Relaxed structures from a DFT study of atomic Cl adsorbed on Ir(111) precovered with 3.9 N per nm²

They can include metastable forms and reference structures, such as a clean host or a free molecule. Learned potentials proposed many of the starting structures, and made any amorphous part.

A slab (ClIr96N4), relaxed in rev-vdW-DF2 with the first 64 atoms held:
101
Lattice="10.9144 0 0 -5.4572 9.4522 0 0 0 27.5" pbc="T T F"
Ir 1.364 0.788 6
Ir 4.093 0.788 6
Ir 6.822 0.788 6
Ir 9.55 0.788 6
Ir 0 3.151 6
Ir 2.729 3.151 6
Ir 5.457 3.151 6
Ir 8.186 3.151 6
Ir -1.364 5.514 6
Ir 1.364 5.514 6
Ir 4.093 5.514 6
Ir 6.822 5.514 6
Ir -2.729 7.877 6
Ir 0 7.877 6
Ir 2.729 7.877 6
Ir 5.457 7.877 6
Ir 0 0 8.228
Ir 2.729 0 8.228
Ir 5.457 0 8.228
Ir 8.186 0 8.228
Ir -1.364 2.363 8.228
Ir 1.364 2.363 8.228
Ir 4.093 2.363 8.228
Ir 6.822 2.363 8.228
Ir -2.729 4.726 8.228
Ir 0 4.726 8.228
Ir 2.729 4.726 8.228
Ir 5.457 4.726 8.228
Ir -4.093 7.089 8.228
Ir -1.364 7.089 8.228
Ir 1.364 7.089 8.228
Ir 4.093 7.089 8.228
Ir 0 1.575 10.456
Ir 2.729 1.575 10.456
Ir 5.457 1.575 10.456
Ir 8.186 1.575 10.456
Ir -1.364 3.938 10.456
Ir 1.364 3.938 10.456
Ir 4.093 3.938 10.456
Ir 6.822 3.938 10.456
Ir -2.729 6.301 10.456
Ir 0 6.301 10.456
Ir 2.729 6.301 10.456
Ir 5.457 6.301 10.456
Ir -4.093 8.665 10.456
Ir -1.364 8.665 10.456
Ir 1.364 8.665 10.456
Ir 4.093 8.665 10.456
Ir 1.364 0.788 12.684
Ir 4.093 0.788 12.684
Ir 6.822 0.788 12.684
Ir 9.55 0.788 12.684
Ir 0 3.151 12.684
Ir 2.729 3.151 12.684
Ir 5.457 3.151 12.684
Ir 8.186 3.151 12.684
Ir -1.364 5.514 12.684
Ir 1.364 5.514 12.684
Ir 4.093 5.514 12.684
Ir 6.822 5.514 12.684
Ir -2.729 7.877 12.684
Ir 0 7.877 12.684
Ir 2.729 7.877 12.684
Ir 5.457 7.877 12.684
Ir 8.192 0.001 14.847
Ir 4.094 2.361 14.844
Ir 0.003 4.72 14.847
Ir -4.091 7.089 14.845
Ir 5.467 0.005 14.895
Ir -1.337 2.347 14.947
Ir 1.369 2.36 14.922
Ir 6.824 2.353 14.895
Ir -2.719 4.729 14.895
Ir 2.729 4.712 14.894
Ir 5.47 4.719 14.926
Ir -1.364 7.078 14.895
Ir 1.378 7.081 14.929
Ir 4.105 7.096 14.894
Ir -5.452 9.45 14.922
Ir -2.715 9.444 14.924
Ir 5.47 1.57 17.133
Ir 6.872 3.91 17.074
Ir 1.382 3.951 17.124
Ir -2.717 6.293 17.133
Ir 2.785 6.269 17.074
Ir -1.313 8.635 17.072
Ir 4.091 8.643 17.124
Ir 0.05 1.546 17.166
Ir 2.705 1.55 17.155
Ir 8.168 1.627 17.154
Ir -1.417 3.928 17.154
Ir 4.092 3.987 17.168
Ir 5.415 6.278 17.168
Ir -0.002 6.356 17.161
Ir 1.316 8.639 17.161
Ir -4.082 8.698 17.155
N 8.184 0 18.245
N -0.001 4.728 18.245
N 4.1 2.361 18.262
N -4.088 7.084 18.262
Cl 0.05 1.548 19.481

A slab (ClIr96N4), relaxed in rev-vdW-DF2 with the first 64 atoms held:
101
Lattice="10.9144 0 0 -5.4572 9.4522 0 0 0 27.5" pbc="T T F"
Ir 1.364 0.788 6
Ir 4.093 0.788 6
Ir 6.822 0.788 6
Ir 9.55 0.788 6
Ir 0 3.151 6
Ir 2.729 3.151 6
Ir 5.457 3.151 6
Ir 8.186 3.151 6
Ir -1.364 5.514 6
Ir 1.364 5.514 6
Ir 4.093 5.514 6
Ir 6.822 5.514 6
Ir -2.729 7.877 6
Ir 0 7.877 6
Ir 2.729 7.877 6
Ir 5.457 7.877 6
Ir 0 0 8.228
Ir 2.729 0 8.228
Ir 5.457 0 8.228
Ir 8.186 0 8.228
Ir -1.364 2.363 8.228
Ir 1.364 2.363 8.228
Ir 4.093 2.363 8.228
Ir 6.822 2.363 8.228
Ir -2.729 4.726 8.228
Ir 0 4.726 8.228
Ir 2.729 4.726 8.228
Ir 5.457 4.726 8.228
Ir -4.093 7.089 8.228
Ir -1.364 7.089 8.228
Ir 1.364 7.089 8.228
Ir 4.093 7.089 8.228
Ir 0 1.575 10.456
Ir 2.729 1.575 10.456
Ir 5.457 1.575 10.456
Ir 8.186 1.575 10.456
Ir -1.364 3.938 10.456
Ir 1.364 3.938 10.456
Ir 4.093 3.938 10.456
Ir 6.822 3.938 10.456
Ir -2.729 6.301 10.456
Ir 0 6.301 10.456
Ir 2.729 6.301 10.456
Ir 5.457 6.301 10.456
Ir -4.093 8.665 10.456
Ir -1.364 8.665 10.456
Ir 1.364 8.665 10.456
Ir 4.093 8.665 10.456
Ir 1.364 0.788 12.684
Ir 4.093 0.788 12.684
Ir 6.822 0.788 12.684
Ir 9.55 0.788 12.684
Ir 0 3.151 12.684
Ir 2.729 3.151 12.684
Ir 5.457 3.151 12.684
Ir 8.186 3.151 12.684
Ir -1.364 5.514 12.684
Ir 1.364 5.514 12.684
Ir 4.093 5.514 12.684
Ir 6.822 5.514 12.684
Ir -2.729 7.877 12.684
Ir 0 7.877 12.684
Ir 2.729 7.877 12.684
Ir 5.457 7.877 12.684
Ir 4.095 2.363 14.849
Ir 6.823 7.084 14.85
Ir 6.835 2.344 14.917
Ir -1.348 2.368 14.903
Ir 1.36 2.356 14.937
Ir -2.721 4.743 14.889
Ir 0.009 4.735 14.857
Ir 2.726 4.724 14.911
Ir 5.464 4.716 14.915
Ir -1.352 7.072 14.923
Ir 1.363 7.075 14.87
Ir 4.096 7.094 14.939
Ir -5.446 9.441 14.877
Ir -2.715 9.447 14.913
Ir -0.004 9.446 14.897
Ir 2.726 9.438 14.886
Ir 0.047 1.536 17.09
Ir 8.153 1.587 17.101
Ir -1.413 3.925 17.142
Ir 1.368 3.905 17.149
Ir 6.864 3.913 17.066
Ir -2.718 6.284 17.141
Ir -4.059 8.69 17.148
Ir -1.343 8.656 17.062
Ir 1.364 8.705 17.141
Ir 4.107 8.662 17.067
Ir 2.705 1.551 17.165
Ir 5.504 1.554 17.162
Ir 4.096 3.971 17.158
Ir 2.797 6.288 17.177
Ir 5.427 6.253 17.166
Ir -0.03 6.32 17.252
N 4.106 2.348 18.272
N -0.009 4.601 18.304
N -4.093 7.09 18.27
N 1.473 7.152 18.302
Cl 9.561 0.775 19.043

A slab (ClIr96N4), relaxed in rev-vdW-DF2 with the first 64 atoms held:
101
Lattice="10.9144 0 0 -5.4572 9.4522 0 0 0 27.5" pbc="T T F"
Ir 1.364 0.788 6
Ir 4.093 0.788 6
Ir 6.822 0.788 6
Ir 9.55 0.788 6
Ir 0 3.151 6
Ir 2.729 3.151 6
Ir 5.457 3.151 6
Ir 8.186 3.151 6
Ir -1.364 5.514 6
Ir 1.364 5.514 6
Ir 4.093 5.514 6
Ir 6.822 5.514 6
Ir -2.729 7.877 6
Ir 0 7.877 6
Ir 2.729 7.877 6
Ir 5.457 7.877 6
Ir 0 0 8.228
Ir 2.729 0 8.228
Ir 5.457 0 8.228
Ir 8.186 0 8.228
Ir -1.364 2.363 8.228
Ir 1.364 2.363 8.228
Ir 4.093 2.363 8.228
Ir 6.822 2.363 8.228
Ir -2.729 4.726 8.228
Ir 0 4.726 8.228
Ir 2.729 4.726 8.228
Ir 5.457 4.726 8.228
Ir -4.093 7.089 8.228
Ir -1.364 7.089 8.228
Ir 1.364 7.089 8.228
Ir 4.093 7.089 8.228
Ir 0 1.575 10.456
Ir 2.729 1.575 10.456
Ir 5.457 1.575 10.456
Ir 8.186 1.575 10.456
Ir -1.364 3.938 10.456
Ir 1.364 3.938 10.456
Ir 4.093 3.938 10.456
Ir 6.822 3.938 10.456
Ir -2.729 6.301 10.456
Ir 0 6.301 10.456
Ir 2.729 6.301 10.456
Ir 5.457 6.301 10.456
Ir -4.093 8.665 10.456
Ir -1.364 8.665 10.456
Ir 1.364 8.665 10.456
Ir 4.093 8.665 10.456
Ir 1.364 0.788 12.684
Ir 4.093 0.788 12.684
Ir 6.822 0.788 12.684
Ir 9.55 0.788 12.684
Ir 0 3.151 12.684
Ir 2.729 3.151 12.684
Ir 5.457 3.151 12.684
Ir 8.186 3.151 12.684
Ir -1.364 5.514 12.684
Ir 1.364 5.514 12.684
Ir 4.093 5.514 12.684
Ir 6.822 5.514 12.684
Ir -2.729 7.877 12.684
Ir 0 7.877 12.684
Ir 2.729 7.877 12.684
Ir 5.457 7.877 12.684
Ir 1.365 2.36 14.837
Ir 8.187 4.721 14.847
Ir 0.009 0.013 14.915
Ir 2.737 0.007 14.901
Ir 5.466 0.001 14.856
Ir 8.184 0.004 14.851
Ir 6.837 2.344 14.924
Ir -1.359 2.363 14.919
Ir 4.098 2.372 14.939
Ir -0.011 4.716 14.896
Ir 2.733 4.709 14.897
Ir 5.472 4.723 14.887
Ir -1.348 7.085 14.919
Ir 1.393 7.099 14.939
Ir 4.09 7.097 14.883
Ir 6.815 7.068 14.911
Ir 2.739 1.564 17.146
Ir 8.229 1.574 17.149
Ir -1.354 3.939 17.143
Ir 4.143 3.922 17.096
Ir 6.808 3.897 17.141
Ir 0.044 6.287 17.071
Ir 2.707 6.284 17.092
Ir 5.467 6.342 17.081
Ir -4.068 8.612 17.082
Ir 4.17 8.658 17.146
Ir 0.008 1.573 17.152
Ir 5.433 1.617 17.171
Ir 1.345 3.986 17.154
Ir -2.714 6.359 17.166
Ir 1.368 8.618 17.247
Ir -1.407 8.651 17.165
N 8.306 0.028 18.307
N 5.372 0.05 18.316
N 1.383 2.389 18.275
N 8.179 4.734 18.261
Cl 4.093 5.504 19.043

A slab (ClIr96N4), relaxed in rev-vdW-DF2 with the first 64 atoms held:
101
Lattice="10.9144 0 0 -5.4572 9.4522 0 0 0 27.5" pbc="T T F"
Ir 1.364 0.788 6
Ir 4.093 0.788 6
Ir 6.822 0.788 6
Ir 9.55 0.788 6
Ir 0 3.151 6
Ir 2.729 3.151 6
Ir 5.457 3.151 6
Ir 8.186 3.151 6
Ir -1.364 5.514 6
Ir 1.364 5.514 6
Ir 4.093 5.514 6
Ir 6.822 5.514 6
Ir -2.729 7.877 6
Ir 0 7.877 6
Ir 2.729 7.877 6
Ir 5.457 7.877 6
Ir 0 0 8.228
Ir 2.729 0 8.228
Ir 5.457 0 8.228
Ir 8.186 0 8.228
Ir -1.364 2.363 8.228
Ir 1.364 2.363 8.228
Ir 4.093 2.363 8.228
Ir 6.822 2.363 8.228
Ir -2.729 4.726 8.228
Ir 0 4.726 8.228
Ir 2.729 4.726 8.228
Ir 5.457 4.726 8.228
Ir -4.093 7.089 8.228
Ir -1.364 7.089 8.228
Ir 1.364 7.089 8.228
Ir 4.093 7.089 8.228
Ir 0 1.575 10.456
Ir 2.729 1.575 10.456
Ir 5.457 1.575 10.456
Ir 8.186 1.575 10.456
Ir -1.364 3.938 10.456
Ir 1.364 3.938 10.456
Ir 4.093 3.938 10.456
Ir 6.822 3.938 10.456
Ir -2.729 6.301 10.456
Ir 0 6.301 10.456
Ir 2.729 6.301 10.456
Ir 5.457 6.301 10.456
Ir -4.093 8.665 10.456
Ir -1.364 8.665 10.456
Ir 1.364 8.665 10.456
Ir 4.093 8.665 10.456
Ir 1.364 0.788 12.684
Ir 4.093 0.788 12.684
Ir 6.822 0.788 12.684
Ir 9.55 0.788 12.684
Ir 0 3.151 12.684
Ir 2.729 3.151 12.684
Ir 5.457 3.151 12.684
Ir 8.186 3.151 12.684
Ir -1.364 5.514 12.684
Ir 1.364 5.514 12.684
Ir 4.093 5.514 12.684
Ir 6.822 5.514 12.684
Ir -2.729 7.877 12.684
Ir 0 7.877 12.684
Ir 2.729 7.877 12.684
Ir 5.457 7.877 12.684
Ir 6.82 2.357 14.844
Ir 2.731 4.724 14.846
Ir -5.455 9.45 14.842
Ir 8.195 0.003 14.894
Ir 4.098 2.367 14.905
Ir 9.555 2.352 14.893
Ir -2.714 4.715 14.921
Ir 0.013 4.729 14.897
Ir 5.458 4.716 14.892
Ir -4.086 7.092 14.885
Ir -1.362 7.106 14.88
Ir 1.362 7.081 14.89
Ir 4.101 7.08 14.928
Ir -2.729 9.443 14.899
Ir 0.008 9.443 14.93
Ir 1.395 2.347 14.954
Ir 2.773 1.549 17.11
Ir 5.463 1.578 17.124
Ir 8.205 1.565 17.135
Ir -1.312 3.905 17.072
Ir 4.107 3.947 17.128
Ir 0.02 6.287 17.134
Ir 5.511 6.265 17.072
Ir -4.116 8.638 17.108
Ir 1.423 8.631 17.073
Ir -0.007 1.624 17.161
Ir 1.32 3.918 17.168
Ir 6.824 3.988 17.169
Ir -2.78 6.263 17.154
Ir 2.724 6.347 17.17
Ir 4.044 8.637 17.165
Ir -1.36 8.686 17.225
N 6.845 2.368 18.267
N 2.737 4.72 18.266
N -1.366 6.981 18.277
N 5.452 9.45 18.255
Cl 3.354 0.646 19.264

A slab (ClIr96N4), relaxed in rev-vdW-DF2 with the first 64 atoms held:
101
Lattice="10.9144 0 0 -5.4572 9.4522 0 0 0 27.5" pbc="T T F"
Ir 1.364 0.788 6
Ir 4.093 0.788 6
Ir 6.822 0.788 6
Ir 9.55 0.788 6
Ir 0 3.151 6
Ir 2.729 3.151 6
Ir 5.457 3.151 6
Ir 8.186 3.151 6
Ir -1.364 5.514 6
Ir 1.364 5.514 6
Ir 4.093 5.514 6
Ir 6.822 5.514 6
Ir -2.729 7.877 6
Ir 0 7.877 6
Ir 2.729 7.877 6
Ir 5.457 7.877 6
Ir 0 0 8.228
Ir 2.729 0 8.228
Ir 5.457 0 8.228
Ir 8.186 0 8.228
Ir -1.364 2.363 8.228
Ir 1.364 2.363 8.228
Ir 4.093 2.363 8.228
Ir 6.822 2.363 8.228
Ir -2.729 4.726 8.228
Ir 0 4.726 8.228
Ir 2.729 4.726 8.228
Ir 5.457 4.726 8.228
Ir -4.093 7.089 8.228
Ir -1.364 7.089 8.228
Ir 1.364 7.089 8.228
Ir 4.093 7.089 8.228
Ir 0 1.575 10.456
Ir 2.729 1.575 10.456
Ir 5.457 1.575 10.456
Ir 8.186 1.575 10.456
Ir -1.364 3.938 10.456
Ir 1.364 3.938 10.456
Ir 4.093 3.938 10.456
Ir 6.822 3.938 10.456
Ir -2.729 6.301 10.456
Ir 0 6.301 10.456
Ir 2.729 6.301 10.456
Ir 5.457 6.301 10.456
Ir -4.093 8.665 10.456
Ir -1.364 8.665 10.456
Ir 1.364 8.665 10.456
Ir 4.093 8.665 10.456
Ir 1.364 0.788 12.684
Ir 4.093 0.788 12.684
Ir 6.822 0.788 12.684
Ir 9.55 0.788 12.684
Ir 0 3.151 12.684
Ir 2.729 3.151 12.684
Ir 5.457 3.151 12.684
Ir 8.186 3.151 12.684
Ir -1.364 5.514 12.684
Ir 1.364 5.514 12.684
Ir 4.093 5.514 12.684
Ir 6.822 5.514 12.684
Ir -2.729 7.877 12.684
Ir 0 7.877 12.684
Ir 2.729 7.877 12.684
Ir 5.457 7.877 12.684
Ir 5.456 0.002 14.842
Ir 0 4.72 14.849
Ir 2.735 0.007 14.893
Ir 8.187 0 14.919
Ir -1.351 2.367 14.885
Ir 1.362 2.366 14.882
Ir 4.104 2.353 14.907
Ir 6.818 2.358 14.911
Ir -2.727 4.728 14.919
Ir 2.735 4.724 14.916
Ir 5.457 4.723 14.857
Ir -4.091 7.085 14.892
Ir -1.355 7.085 14.896
Ir 1.354 7.086 14.895
Ir 4.104 7.091 14.909
Ir 5.453 9.447 14.904
Ir 5.461 1.57 17.142
Ir 8.252 1.61 17.068
Ir -0.003 6.298 17.137
Ir 2.735 6.318 17.058
Ir 5.477 6.347 17.137
Ir -2.729 6.353 17.062
Ir 1.41 8.622 17.137
Ir -0.008 1.537 17.182
Ir 2.705 1.604 17.186
Ir -1.387 3.89 17.161
Ir 1.414 3.938 17.162
Ir 4.056 3.887 17.154
Ir 6.877 3.891 17.152
Ir -4.054 8.632 17.193
Ir -1.372 8.611 17.152
Ir 4.061 8.635 17.152
N 5.471 4.728 18.22
N 0.021 9.418 18.246
N 0.007 4.714 18.266
N 1.36 0.771 18.354
Cl 3.946 8.556 19.473
